DFT results

Co(0001) with 1.2 F per nm² on its terrace, etch step *CoF + *F → CoF2(g) (the Co is an adatom, and takes F from the terrace), 0.84 nm² cell by r2SCAN+rVV10 (remark: not checked against measurements; the initial surface has a lower form) => reaction energy to the adsorbed product in its lowest form found 0.08 eV
reaction H2O2* → 2 OH* on Rh(111) precovered with 1.9 (MeCp) per nm², 1.57 nm² of surface per periodic cell by RPBE//rev-vdW-DF2 (remark: not checked against measurements) => reaction energy E_rxn, non-interacting separate adsorbates -2.47 eV
dissociation of adsorbed CH3C(CH3)NCHCHN into CH3C(CH2)NCHCHN* and H* on Al-terminated NiAl(100) by optB88-vdW//rev-vdW-DF2 (remark: not checked against measurements) => reaction energy E_rxn, non-interacting separate adsorbates -0.56 eV
reaction of adsorbed H2O with adsorbed I to give adsorbed HI and adsorbed OH on Mo(321) pre-covered with 6.3 I atoms per nm², 1.11 nm² of surface per periodic cell by optB88-vdW//rev-vdW-DF2 (remark: not checked against measurements; an adsorbed state may be short-lived) => reaction energy E_rxn, non-interacting separate adsorbates 0.67 eV
CH2CH* → C2H2* + H* step on Al-terminated D0₂₃-ZrAl3(110) by rev-vdW-DF2 (remark: not checked against measurements) => reaction energy E_rxn, non-interacting separate adsorbates -0.18 eV
elementary step *Si(CH3)3(OC(CH3)(CHC(CH3)(O))) → *Si(CH3)2(OC(CH3)(CHC(CH3)(O))) + *CH3 over Cu(111) by r2SCAN+rVV10//rev-vdW-DF2 (remark: not checked against measurements) => reaction energy E_rxn, non-interacting separate adsorbates 0.30 eV
Si(100)-(2×1), with one F on each dimer atom, etch step (*Si)2(*SiF)SiF → the surface without it + SiF2(g) (SiF2 leaving, with its neighbour's F; biaxially strained by -2%), 1.14 nm² cell by HSE06-D3(BJ)//r2SCAN+rVV10 (remark: r2SCAN+rVV10 missed its lab check on desorption; for the first to leave a perfect terrace) => net energy change of the reaction ending in isolated products 4.58 eV
the reaction Al(CH3CH(CH2)CH3)3* → Al(CH3CH(CH2)CH3)2* + CH3CH(CH2)CH3* on Al/Cu-terminated η2-CuAl(001) (axes b < c < a) by optB88-vdW//rev-vdW-DF2 (remark: this method puts whole depositions too far uphill; a pose with a barely broken bond is lower) => reaction energy E_rxn, non-interacting separate adsorbates -0.51 eV
the reaction BH3* → BH2* + H* on Ru(0001) precovered with 3.1 Me-amd per nm², 1.59 nm² cell, Me-amd: N,N'-dimethylacetamidinate by RPBE//rev-vdW-DF2 (remark: not checked against measurements) => reaction energy E_rxn, non-interacting separate adsorbates 0.01 eV
the reaction hfac* → CF2C(O)CHC(CF3)O* + F* on Al/Cu-terminated θ-CuAl2(101), hfac: hexafluoroacetylacetonate by RPBE//rev-vdW-DF2 (remark: not checked against measurements; the surface itself rearranges) => reaction energy E_rxn, non-interacting separate adsorbates -1.88 eV
elementary step C2H2* + O* → CHC* + OH* on Ir(100) by RPBE//rev-vdW-DF2 (remark: not checked against measurements) => reaction energy E_rxn, non-interacting separate adsorbates 0.19 eV
a-Si3N4 surface at coverages of 4.3 nm⁻² for NH2 and 4.3 nm⁻² for NH, etch step (*N)SiF3 + HF(g) + HF(g) → *NH + HF(g) + SiF4(g) (HF breaking the last Si-N back bond, with a second HF as the proton's relay; once the site has reacted with 2 HF), initial coordination shell of the reacting Si: 3 F at 1.57, 1.58 and 1.59 Å plus 1 N at 1.68 Å, scissile bond 1.68 Å, supercell area 1.16 nm² by rev-vdW-DF2//r2SCAN+rVV10 (remark: not checked against measurements; its edge-sharing tetrahedra may be unusually reactive; one patch of a glass that a learned potential made; one site of one small amorphous model; the reference surface relaxed to a lower form; the surface is metastable, as it has a lower form) => energy of the separated products relative to the separated reactants -0.49 eV